Calculated properties

| Crystal | Symmetry | System | Method | Remark | Result |
|---|---|---|---|---|---|
| β-Ga2O3 | C2/m | O vacancy paired with O-site S, charge +1, spin 1/2, on the O site with 3 Ga at a mean 1.91 Å and the O site with 3 Ga at a mean 1.91 Å, about C1 symmetry, nucleus: Ga with 5 O at 1.90 to 2.02 Å, 3.54 Å from the atom with the most spin | PBEsol on HSE06 geometries | this charge is never the stable one | ⁶⁹Ga quadrupole coupling constant 26.3 MHz; local spin population from Voronoi analysis 0.055 electrons |
| anatase-phase TiO2 doped with 1 Ti-site and 1 interstitial Zn per 16-formula-unit cell | - | lowest-energy arrangement identified, zero-stress relaxation, Pmm2, a ≤ b in the ideal anatase cell, single domain, 0 K, strain fixed (clamped) | DFT (LDA) | the same calculation in r2SCAN+rVV10 missed its lab check; functionals give different space groups; the cell is polar, so this may be a frozen ferroelectric's response | large-signal permittivity along a over ±1 MV/cm 71.7; Pa(1 MV/cm) − Pa(0) 6.26 μC cm⁻²; capacitive energy density at an a-axis electric field of 1 MV/cm 2.84 J/cm³ |
| a-InGaO (In:Ga = 2:1) | - | O atom (bonded to 4 In; 2.86 Å from the defect) at an O vacancy holding one H (charge +1; as H on metal; the missing O was bonded to 4 In; nearest metals In at 2.2 Å, In at 2.2 Å, In at 2.4 Å, In at 2.6 Å and In at 3.6 Å) | DFT-r2SCAN | not checked against measurements; a learned potential made the glass; without the cell's charged background, about 0.2 eV higher per unit of positive charge; with the core hole its sign may differ | O 1s XPS binding energy shift (initial-state approximation) referenced to the mean of all O sites in the defect-free film 0.56 eV; change in the atom's initial-state O 1s binding energy on introducing the defect 0.23 eV |
| m-HfO2 | - | O-site F paired with Hf-site Ba, O site with Hf coordination number 3 and average bond distance 2.08 Å, supercell moment 0 μB for charge +1, 1 μB for charge 0 | HISS | one charge is never the lowest (negative U) | generalized coordinate change ΔQ, charge states +1/0 4.68 amu^½ Å; largest atom displacement on changing charge state, +1/0 0.46 Å |
| SiI2OCH(CH2N(CH3)2)(CH3)* → SiIOCH(CH2N(CH3)2)(CH3)* + I* step on NiSi(010) (Ni/Si termination, axes b < a < c) | - | - | harmonic transition-state theory on r²SCAN+rVV10//rev-vdW-DF2 | the same calculation in rev-vdW-DF2 missed its lab check on barriers; the surface itself rearranges | log10 kf(200 °C) in s⁻¹ 11.1; log10 kf(300 °C) in s⁻¹ 11.4; log10 kf(400 °C) in s⁻¹ 11.6 |
| bare GaN(10-10) | - | C atom (in C6H16NSi; bonded to 3 H and C; C-C 1.54 Å; one of 3 alike) of reacted SiH3(NiPr2) (split into C6H16NSi (on Ga and N) and H (on Ga)), coverage 1.01 per nm² | PBEsol ΔSCF on r²SCAN+rVV10 geometries | not checked against measurements; other products may be lower | C 1s binding energy shift relative to C bonded to 3 H and C in gas-phase SiH3(NiPr2) 0.14 eV |
| 4H-SiC | P63mc | Sc on Si's site next to interstitial H, 4H polytype, charge -2, on the Si site with 4 C at 1.88 to 1.89 Å, atom: Si with 4 C at 1.83 to 1.93 Å, 1.8 Å from the defect | HSE06 ΔSCF on r²SCAN geometries | such values missed their lab check; the frozen core may make Si's shifts 10 to 20% too large | Si 2p core-level shift relative to the same site in the perfect crystal -0.97 eV; Si 2p core-level shift with respect to the site-averaged pristine bulk value -0.99 eV |
| a-InGaO (In:Ga = 1:5) | - | O atom (bonded to 1 In and 3 Ga; 3.59 Å from the defect) at an O vacancy (charge +2; the missing O was bonded to 2 In and 2 Ga; nearest metals Ga at 1.7 Å, Ga at 2.2 Å, In at 2.5 Å, In at 2.9 Å and Ga at 3.1 Å) | HSE06 on r²SCAN geometries | such values missed their lab check; a learned potential made the glass; includes a lasting rearrangement of the glass | oxygen-17 quadrupolar coupling C_Q 4.31 MHz |
| (101) surface of α-cristobalite SiO2 with 4.9 Q³ silanols/nm² | - | band of the O-H stretch of weakly hydrogen-bonded OH bonded to Si (the higher in wavenumber of 2 such; 2 modes per cell) at the reacting site before the step O-SiMe3* + HfCl4 → O-HfCl3* + SiMe3Cl (earlier: SiMe3(NMe2) binds at O-H and loses NMe2 as HNMe2), in-plane cell area of 1.6 nm² | DFT-PBEsol | - | mean bond length ⟨r⟩ of the stretching bonds 0.980 Å |
| acac dissociation from adsorbed AlH(acac) on Al-terminated Ni2Al3(10-11) | - | acac: acetylacetonate | rev-vdW-DF2 | this method missed its lab check | activation energy from the adsorbed reactant 1.01 eV |
| TiAl3 | I4/mmm | dissolved Sb, rich limits set by the pure elements or spontaneous vacancies, ignoring other compounds | optB86b-vdW on r²SCAN geometries | the same calculation in r2SCAN missed its lab check; this route is in doubt | equilibrium Ea for Al-vacancy-assisted diffusion from the ground-state site, Ti-rich 2.38 eV; Q (V_Al mechanism, equilibrium, Al-rich, from the most stable site) 2.92 eV |
| wurtzite AlN | P6_3mc | Al vacancy paired with Al-site Y, charge 0, spin 3/2, about Cs symmetry, nucleus: Al with 4 N at 1.82 to 1.89 Å, 3.19 Å from the atom with the most spin, mean of 2 alike | DFT-HSE06 | the isotropic part lacks core polarization | ²⁷Al principal hyperfine constant Aii (smallest in magnitude) -8.18 MHz; intermediate-magnitude principal component of A(²⁷Al) -9.12 MHz; largest-magnitude principal value of the ²⁷Al hyperfine tensor -9.53 MHz |
| 3R-MoS2 | R3m | Mo-site Pt | G0W0@r²SCAN + r²SCAN+rVV10 relaxation energies | spin-orbit coupling matters here, and is left out; less sure for a partly filled d or f shell; a charge may not be stable; not converged with the cell's size; not checked against measurements | (-1/-2) thermodynamic transition level above the valence band edge 1.24 eV |
| W5Si3 | I4/mcm | added W atom, Si-site kick-out, with the displaced Si kept in the cell | DFT-r2SCAN | - | defect relaxation volume (192-site supercell) 22.8 Å³; nearest defect atom–Si distance 2.45 Å |
| Nb 6-mer on clean Si(100) reconstructed p(2×2) with buckled dimers | - | - | r²SCAN+rVV10 | this method missed its lab check; reactions weren't searched for, so a lower one may exist | energy of the surface-bond-breaking configuration relative to the lowest-energy intact configuration -1.14 eV |
| AlCl3* → AlCl2* + Cl* on Al/Co-terminated CoAl(110) with 3.3 preadsorbed CH2CHCH2 per nm² | - | in-plane cell area 0.91 nm² | r²SCAN+rVV10//rev-vdW-DF2 | the same calculation in rev-vdW-DF2 missed its lab check on clean surfaces' barriers; the barrier may be too high, as the path starts above the reactants' lowest state; the saddle has no imaginary mode on a rigid slab; the layer rearranges into a higher form than its reference, and a lower one may exist; the slab's lower magnetic state isn't used | activation energy from the adsorbed reactant 0.66 eV; TS energy vs. gas-phase reactant -2.03 eV |
| gas-phase protolysis Pt(acac)2 + CH3CH(CH3)OH → Pt(CH3CH(CH3)O)(acac) + Hacac | - | Hacac: acetylacetone (enol), acac: acetylacetonate | ωB97X-D3(BJ) | - | Pt–O bond distance (reacting bond, first reactant) 1.99 Å; Mayer bond order of the first reactant's reacting platinum–oxygen bond 1.21; Pt Hirshfeld charge (first reactant) 0.34 e; length of the reacting H–O bond in the second reactant 0.96 Å; Mayer's bond order for the reacting hydrogen-oxygen bond in the second-listed reactant 0.98 |
| amorphous In-Ga-Zn oxide (In:Ga:Zn = 3:2:1) | - | O atom (of a hydroxyl; neighbours Zn at 2.14 Å (which has 5 O), In at 2.18 Å (5 O), In at 2.36 Å (6 O), In at 2.50 Å (6 O); H at 0.978 Å; 0.98 Å from the defect) at interstitial H (charge +1; as a hydroxyl; nearest metals In at 2.3 Å, In at 2.5 Å, In at 2.6 Å, Zn at 2.7 Å and In at 2.8 Å) | LAK ΔSCF on r²SCAN geometries | a learned potential made the glass; without the cell's charged background, about 0.2 eV higher per unit of positive charge | ΔEB(O 1s) with respect to the pristine-film O average 1.33 eV |
| GeSe glass | - | reaction Ge-Se + HF → Ge-F + H-Se of one molecule with one Ge-Se bond, mean value for 3 representative bonds | r²SCAN on r²SCAN+rVV10 geometries | the same calculation in r2SCAN+rVV10 missed its lab check on reaction energies; a learned potential made the glass; many such bonds gave no path; at some sites the attacked bond doesn't fully break | energy of the product minus that of the free molecule plus the empty glass 0.72 eV |
| reaction Rh(Cp)* + H* → Rh* + CpH* on Rh(100) | - | - | harmonic transition-state theory on rev-vdW-DF2 | this method missed its lab check on barriers; only an estimate, as no saddle converged | lg(kf/s⁻¹) at 200 °C, site-normalised, unit coverages -3.5; lg(kf/s⁻¹) at 300 °C, site-normalised, unit coverages -0.8; lg(kf/s⁻¹) at 400 °C, site-normalised, unit coverages 1.2; log10 of the reverse rate coefficient in s⁻¹ per surface site at 300 °C, for unit coverages of the reacting species 3.4 |
| α-Al2O3 | R-3c | H interstitial paired with Al-site Mg, spin state with total moment 1 μB for defect charge -1 and 0 μB for defect charge -2, metastable form of the defect at charge -1 | DFT-HSE06 | one charge is never the lowest (negative U); the pair isn't bound at some charges; such energies were too low in their lab check | vertical PL energy, conduction band electron captured by the defect at q = -1 0.40 eV; vertical photoionization energy for electron emission from charge state -2 5.35 eV; vertical optical emission energy, defect to valence band, charge -2 before capture 2.76 eV; vertical optical transition energy for hole ionization at q = -1 7.71 eV |
| V2AlC | P6_3/mmc | vacancy-assisted Sn migration, Al-site substitutional–vacancy pair, vacancy also on the Al site | DFT-r2SCAN | - | Sn magnetic moment at the saddle point 0 μB; relaxation volume at the saddle point 5.5 Å³; shortest Sn-Al interatomic distance at the saddle point 2.73 Å; shortest Sn-V interatomic distance at the saddle point 2.73 Å |
| Ge(100)-(2×1), with one H on each dimer atom | - | etch step (*Ge)2Ge(OH)2 + HF(g) → (*Ge)GeF(OH)2 + *GeH (HF breaking the Ge-Ge back bond; once the site has reacted with 1 H2O), 1.28 nm² cell | r²SCAN+rVV10 | not checked against measurements | reactant adsorption energy (negative if bound) -0.61 eV; reaction energy from separated reactants to product -0.20 eV |
| bare β-Si3N4(0001) | - | etch step PF3(g) → F (on 1 Si) + PF2 (on 1 N and 1 Si) (PF3 breaking its P-F bond), 1.50 nm² cell | rev-vdW-DF2//r²SCAN+rVV10 | not checked against measurements; the surface is metastable, as it has a lower form | reaction energy from separated reactants to product -4.20 eV |